Computed values

Na6NAs (space group P-6m2, #187)
functional: PET-OMat-S (machine-learned potential)
lowest ω_opt(Γ) (< 0 if imaginary): -96.00 1/cm

ordered Mg0.5Hg0.5S (space group R3m, #160), biaxial ε∥ = -1.5%, (0001) plane
functional: vdW-DF-cx
lowest ω_opt(Γ) (< 0 if imaginary): 44.60 1/cm

LaRu3Pb2 (space group P6/mmm, #191)
functional: PET-OMat-S (machine-learned potential)
lowest ω_opt(Γ) (< 0 if imaginary): -91.14 1/cm

SnCN2 (space group Ima2, #46)
functional: PET-OMAD-S (machine-learned potential)
lowest ω_opt(Γ) (< 0 if imaginary): -741.1 1/cm

MoP (space group P-6m2, #187), at 5 gigapascals
functional: PET-MAD-S 1.6 (machine-learned potential)
lowest ω_opt(Γ) (< 0 if imaginary): 360.0 1/cm

cubic SrTiO3 (space group Pm-3m), -0.75% biaxial strain in the (001) plane
functional: PBEsol
lowest ω_opt(Γ) (< 0 if imaginary): -103.7 1/cm
average high-frequency dielectric constant: 6.339
mean long-wavelength refractive index: 2.518
optical birefringence (extraordinary minus ordinary): -0.014
expt.: unstrained SrTiO3 (cubic, Pm-3m): refractive index 2.4082 (at 589 nm); unstrained SrTiO3 (perovskite, Pm-3m): electronic permittivity 5.2; unstrained SrTiO3 (phase not stated): size of the birefringence 0.001 (single crystal, 99% 18O-substituted, ferroelectric, approximate low-temperature maximum, zero field, rotating analyzer)

Si3C5 (space group P-43m, #215), biaxial ε∥ = -1.5%, (001) plane
functional: GFN1-xTB (tight binding)
lowest ω_opt(Γ) (< 0 if imaginary): 352.2 1/cm

CdI2-type RhTe2, biaxial ε∥ = +2.4%, (0001) plane
functional: PET-MAD-S 1.6 (machine-learned potential)
lowest ω_opt(Γ) (< 0 if imaginary): 102.4 1/cm

GaSbO4 (space group P3_121, #152)
functional: SevenNet-0 (machine-learned potential)
lowest ω_opt(Γ) (< 0 if imaginary): 31.25 1/cm

CuAu-I ordered In0.5Ga0.5As (space group P-4m2, #115), +1.5% [110] uniaxial strain
functional: PET-MAD-S 1.6 (machine-learned potential)
lowest ω_opt(Γ) (< 0 if imaginary): 66.94 1/cm

CaGaGeH (space group P3m1, #156)
functional: PET-OMAD-S (machine-learned potential)
lowest ω_opt(Γ) (< 0 if imaginary): 143.3 1/cm

ordered Zr0.5Ti0.5O2 (space group P-4m2, #115), at 2.5 gigapascals
functional: rigid-ion Morse (force field)
lowest ω_opt(Γ) (< 0 if imaginary): -160.5 1/cm

SnSi3 (space group R3m), +1.5% uniaxial strain along [11-20]
functional: r2SCAN
lowest ω_opt(Γ) (< 0 if imaginary): 82.13 1/cm

Ge5C3 (space group P-43m, #215)
functional: GFN1-xTB (tight binding)
lowest ω_opt(Γ) (< 0 if imaginary): 113.2 1/cm

Cs2RbYF6 (space group Fm-3m, #225)
functional: r2SCAN
lowest ω_opt(Γ) (< 0 if imaginary): -72.00 1/cm

Ge2STe (space group Pm), +1.5% shear strain between [001] and [010]
functional: CHGNet 0.3.0 (machine-learned potential)
lowest ω_opt(Γ) (< 0 if imaginary): 38.96 1/cm

CdZn2S2Te (space group Imm2, #44)
functional: MACE-MPA-0 (machine-learned potential)
lowest ω_opt(Γ) (< 0 if imaginary): 39.05 1/cm

InPbI3 (space group Cmcm, #63)
functional: PET-MAD-S 1.6 (machine-learned potential)
lowest ω_opt(Γ) (< 0 if imaginary): 14.53 1/cm

SmScIr4 (space group F-43m)
functional: PET-OMat-S (machine-learned potential)
lowest ω_opt(Γ) (< 0 if imaginary): 32.10 1/cm

ZrCuAl4 (space group Cmme, #67)
functional: PET-MAD-S 1.6 (machine-learned potential)
lowest ω_opt(Γ) (< 0 if imaginary): 43.36 1/cm

L10 TiGa, biaxial ε∥ = -1.2%, (001) plane
functional: PBEsol
lowest ω_opt(Γ) (< 0 if imaginary): 202.7 1/cm

γ-GaSe (space group R3m, #160), biaxially strained by +2.4% in the (0001) plane, cell otherwise fixed
functional: rev-vdW-DF2
lowest ω_opt(Γ) (< 0 if imaginary): 56.95 1/cm

Pb2YNbO6 (space group Fm-3m, #225)
functional: r2SCAN
lowest ω_opt(Γ) (< 0 if imaginary): -193.9 1/cm

InAlTe3 (space group Cm, #8)
functional: PBE+D3(BJ)
lowest ω_opt(Γ) (< 0 if imaginary): 24.75 1/cm